First-principles data

4H-SiC (#186), Cl_C–H_i / HSE06 (remark: Cl_C–H_i(+4) may not be converged; shallow levels aren't counted) / highest stable charge 4 e
w-AlN, S_N–Y_Al / HSE06 (remark: shallow levels aren't counted) / highest stable charge 1 e / lowest stable charge 0 e